First-principles data

When the cubic MgOs2Ta(111) surface in Fm-3m, no. 225 is calculated with r2SCAN, the surface energy per unit area is 2.85 J/m^2.
We ran r2SCAN on the (20-23) surface of MnAl2Si in P63/mmc and found that its surface energy per unit area is 1.56 J/m^2.
We ran r2SCAN on the (110) surface of Sc4FeAl3 in P4/mmm and found that its surface energy per unit area is 1.47 J/m^2.
We ran r2SCAN on the monoclinic Co4FeGa(310) surface in C2/m, no. 12 and found that its surface energy per unit area is 2.09 J/m^2.